DFT results

thortveitite-type Mn2P2O7 (C2/m) | r2SCAN meta-GGA | theoretical density 3.74 g/cm^3 | cohesive energy E_c 5.35 eV per atom; vs observed: density 3.707 g/cm³
elpasolite K₂NaNiF₆ | r2SCAN+U | theoretical density 3.28 g/cm^3
LiCu₃S₂ (P2₁) | r2SCAN meta-GGA | theoretical density 4.11 g/cm^3 | formation energy ΔE_cp relative to the most competing phases 57 meV/atom | cohesive energy E_c 3.68 eV per atom
BaCaAlF₇ (C2/m) | r2SCAN meta-GGA | theoretical density 4.16 g/cm^3 | formation energy ΔE_cp relative to the most competing phases -3 meV/atom | cohesive energy E_c 5.51 eV per atom
Mg₂MnH₇ (Fmm2) | DFT (PBE) | theoretical density 2.49 g/cm^3 | formation energy ΔE_cp relative to the most competing phases 7 meV/atom | cohesive energy E_c 2.46 eV per atom
LiMnFeO4 (Imma) | r2SCAN+rVV10 | theoretical density 4.55 g/cm^3 | formation energy ΔE_cp relative to the most competing phases 46 meV/atom | cohesive energy E_c 5.07 eV per atom
RbAgHfF₆ (Cc) | r2SCAN meta-GGA | theoretical density 6.27 g/cm^3 | formation energy ΔE_cp relative to the most competing phases 16 meV/atom | cohesive energy E_c 4.94 eV per atom
Ti4NH3 (R-3m) | r2SCAN meta-GGA | theoretical density 4.69 g/cm^3 | formation energy ΔE_cp relative to the most competing phases 72 meV/atom | cohesive energy E_c 4.61 eV per atom | density of states at the Fermi energy 0.69 per eV per atom
Mg₂Hg₂SF₆ (Fd3̄m) | r2SCAN meta-GGA | theoretical density 6.45 g/cm^3 | formation energy ΔE_cp relative to the most competing phases -18 meV/atom | cohesive energy E_c 3.76 eV per atom
Heusler MgNi₂Sb | DFT (PBE) | theoretical density 7.40 g/cm^3 | formation energy ΔE_cp relative to the most competing phases 79 meV/atom | cohesive energy E_c 3.65 eV per atom | density of states at the Fermi energy 0.45 per eV per atom
K2Ni2F9 (P1) | r2SCAN+U | theoretical density 3.36 g/cm^3 | formation energy ΔE_cp relative to the most competing phases 110 meV/atom
Sc₂CrFeSi₂ (P2₁/m) | r2SCAN meta-GGA | theoretical density 4.33 g/cm^3 | formation energy ΔE_cp relative to the most competing phases 10 meV/atom | cohesive energy E_c 4.84 eV per atom | density of states at the Fermi energy 0.40 per eV per atom
AuMoF8 (I-4m2) | r2SCAN+U | theoretical density 5.02 g/cm^3 | formation energy ΔE_cp relative to the most competing phases 87 meV/atom
CaRhSn₂ (Cmcm) | r2SCAN meta-GGA | theoretical density 7.11 g/cm^3 | cohesive energy E_c 4.21 eV per atom | density of states at the Fermi energy 0.35 per eV per atom
Ti₂Al (P6₃/mmc) | r2SCAN meta-GGA | theoretical density 4.13 g/cm^3 | formation energy ΔE_cp relative to the most competing phases 5 meV/atom | cohesive energy E_c 4.66 eV per atom | density of states at the Fermi energy 1.00 per eV per atom
WOBr₄ (I4) | r2SCAN+rVV10 | theoretical density 5.49 g/cm^3 | formation energy ΔE_cp relative to the most competing phases -31 meV/atom | cohesive energy E_c 3.86 eV per atom
Ba₂CaBN₃ (P4/mmm) | r2SCAN meta-GGA | theoretical density 4.59 g/cm^3 | cohesive energy E_c 4.83 eV per atom
CoF₂ (C2/m) | r2SCAN+U | theoretical density 4.89 g/cm^3; vs observed: CoF2 (P42/mnm): density 4.46 g/cm³ (298 K)
Ru₂MnIn (Fm3̄m) | r2SCAN meta-GGA | theoretical density 10.36 g/cm^3 | formation energy ΔE_cp relative to the most competing phases 106 meV/atom | cohesive energy E_c 4.59 eV per atom | density of states at the Fermi energy 0.66 per eV per atom
Cs₃LiBSe₄ (P1̄) | DFT (PBE) | theoretical density 3.58 g/cm^3 | formation energy ΔE_cp relative to the most competing phases 20 meV/atom | cohesive energy E_c 3.21 eV per atom
rhabdophane-type CePO₄ | r2SCAN+U | theoretical density 4.08 g/cm^3 | formation energy ΔE_cp relative to the most competing phases 30 meV/atom; vs observed: density 4.19 g/cm³ (hexagonal)
CdFeF₄ (P2₁/c) | r2SCAN+U | theoretical density 4.97 g/cm^3 | formation energy ΔE_cp relative to the most competing phases 31 meV/atom
PbIn₂Se₄ (Cccm) | r2SCAN+rVV10 | theoretical density 6.28 g/cm^3 | formation energy ΔE_cp relative to the most competing phases 15 meV/atom | cohesive energy E_c 3.41 eV per atom
half-Heusler YPdBi | r2SCAN+rVV10 | theoretical density 9.09 g/cm^3 | formation energy ΔE_cp relative to the most competing phases -134 meV/atom | cohesive energy E_c 4.82 eV per atom